crystal  space group  functional  remark  net spin moment [μ_B/atom]
Cs3Cd4As4  Pmm2  DFT-r2SCAN  -  0.00
Ca2Ru2Si  Immm  DFT-r2SCAN  -  0.00
KOCN  R3m, rhombohedral  DFT-r2SCAN  -  0.00
In₃AsSe₂I₂  Imm2, orthorhombic  r2SCAN+rVV10  -  0.00
InMg₂Li₂  R3m, rhombohedral  DFT-PBEsol  -  0.00
PdBa₂  I4/mmm, tetragonal  DFT-r2SCAN  -  0.00
BaHI  P4/nmm, tetragonal  HSE06+D3  -  0.00
CeRh6Si4  P-6m2  DFT-PBEsol  -  0.00
Pd₂LuLaSi₆  P4mm, tetragonal  DFT-r2SCAN  -  0.00
Zr11Ga5  I422  DFT-PBE  -  0.00
Cu₄La₃P₄O₂  I4/mmm, tetragonal  r2SCAN+rVV10  -  0.00
LiInSe2  R-3m  DFT-r2SCAN  -  0.00
NiZrH₃  Cmcm, orthorhombic  DFT-r2SCAN  -  0.00
Ba2Mo3Sb3  P-6m2  r2SCAN+rVV10  -  0.00
Cd₂CsBr₅  Cmmm, orthorhombic  HSE06+D3  -  0.00
TaAcLa₂O₇  Cmcm, orthorhombic  DFT-r2SCAN  -  0.00
AuRbC₄  Fmmm, orthorhombic  r2SCAN+rVV10  -  0.00
Al₂Ga₄O₉  C2/m, monoclinic  DFT-r2SCAN  -  0.00
TaKN₂  I4̄2d, tetragonal  DFT-r2SCAN  -  0.00
PtRhRe  I4mm, tetragonal  DFT-r2SCAN  -  0.00
Cu₂MnP₂  P4̄m2, tetragonal  DFT-r2SCAN  the magnetic order is undecided  0.00
Al₂Ga₂Li  I4/mmm, tetragonal  DFT-PBEsol  -  0.00
Ta₃Rb₄SbO₁₂  R3m, rhombohedral  DFT-HSE06  -  0.00
Li₂KAs  Pmmn, orthorhombic  DFT-r2SCAN  -  0.00
NbMg₃ON₃  Pm3̄m, cubic  r2SCAN+rVV10  -  0.00
MgH  P-3m1  DFT-r2SCAN  -  0.00
LuOCl  R3̄m, rhombohedral  optB86b-vdW  -  0.00
Cu₄LaPO  P3̄, trigonal  r2SCAN+rVV10  -  0.00
AuIBr2Cl2  P-1  rev-vdW-DF2  -  0.00
PdPtGe2Se2  P21  r2SCAN+rVV10  -  0.00
Nb₃SeI₇  P3m1, trigonal  r2SCAN+D4  -  0.00
PdAgCs₂Cl₅  P4/mmm, tetragonal  DFT-r2SCAN  -  0.00